First-principles data

| Crystal | Symmetry | Case | Method | Remark | γ_surf [J m-2] |
|---|---|---|---|---|---|
| RbMo3Se3 | P63/m | (0001) surface, 8.9 Å film | PET-MAD-S 1.6 (machine-learned potential) | - | 0.9 |
| ZrIr2Si | Cmcm | (001) surface, 10.3 Å film | DFT-PBEsol | - | 3.2 |
| trigonal Tl2ZrF6(10-10) surface | P-3m1 | film 10.5 angstroms in thickness | DFT-r2SCAN | - | 0.2 |
| hexagonal Pd6Sn2Si(10-10) surface | P-62m | film 12.0 angstroms in thickness | DFT-PBEsol | - | 1.4 |
| BaFe2Si2 | I4/mmm | (101) surface, 3.8 Å film | HISS | doubtful: it includes the strain energy of another functional's geometry | 0.2 |
| rock-salt neptunium monoarsenide(001) surface | - | film 8.6 angstroms in thickness | PBEsol+SOC | - | 1.1 |
| trigonal Pd2CuAl3(11-20) surface | P-3m1 | film 8.5 angstroms in thickness | DFT-HSE06 | doubtful: it includes the strain energy of another functional's geometry | 1.3 |
| tetragonal CaCuAl(100) surface | I4/mmm | film 8.6 angstroms in thickness | MACE-MPA-0 (machine-learned potential) | - | 0.8 |
| Mg2Pd5Al | Pbam | (100) surface, 5.4 Å film | r2SCAN+SOC | doubtful: it includes the strain energy of another functional's geometry | 1.6 |
| La5PSb4 | I4/mmm | (110) surface, 12.7 Å film | vdW-DF2 | doubtful: it includes the strain energy of another functional's geometry | 0.5 |
| triclinic VGa2Al8(001) surface | P-1 | film 13.9 angstroms in thickness | DFT-HSE06 | doubtful: it includes the strain energy of another functional's geometry | 1.0 |
| orthorhombic Mg4La2PtPd(010) surface | Amm2 | film 4.3 angstroms in thickness | DFT-r2SCAN | - | 0.9 |
| CsCl-type caesium hydride(110) surface | - | film 7.9 angstroms in thickness | WC | doubtful: it includes the strain energy of another functional's geometry | 0.2 |
| monoclinic Ge3Te4(010) surface | C2/m | film 9.9 angstroms in thickness | DFT-HSE06 | doubtful: it includes the strain energy of another functional's geometry | 0.1 |
| rhombohedral IrCo2Pt(11-20) surface | R-3m | film 13.2 angstroms in thickness | PET-OMat-S (machine-learned potential) | - | 2.4 |
| tetragonal Mg4HfAg5(110) surface | P4/mmm | film 9.0 angstroms in thickness | BEEF-vdW | doubtful: it includes the strain energy of another functional's geometry | 1.0 |
| monoclinic CoCuAl(100) surface | P2_1/m | film 11.5 angstroms in thickness | DFT-PBEsol | - | 1.9 |
| orthorhombic Ni2SnSb(010) surface | Pbcm | film 10.2 angstroms in thickness | DFT-r2SCAN | - | 1.1 |
| SrPdSb | P63/mmc | (11-20) surface, 11.2 Å film | PET-OMat-S (machine-learned potential) | - | 0.8 |
| W5Mo4 | I4/mmm | (101) surface, 11.9 Å film | DFT-PBEsol | - | 3.8 |
| tetragonal Ru5Ir4(100) surface | I4/mmm | film 8.0 angstroms in thickness | DFT (LDA) | doubtful: it includes the strain energy of another functional's geometry | 3.9 |
| SrRh2Ga2 | P4/nmm | (100) surface, 4.3 Å film | DFT-r2SCAN | - | 1.1 |
| orthorhombic CaAuAl2(001) surface | Cmcm | film 10.5 angstroms in thickness | DFT-HSE06 | doubtful: it includes the strain energy of another functional's geometry | 1.4 |
| hexagonal Ti4AuZnC2(11-20) surface | P-6m2 | film 6.1 angstroms in thickness | HISS | doubtful: it includes the strain energy of another functional's geometry | 2.3 |